Computed values

Calculations on CsRbCd$_2$SbAs (Imm2) with r2SCAN+SOC (remark: doubtful: the gap is so narrow that the bands may be crossed or inverted) yield a calculated band gap of 0.0 eV.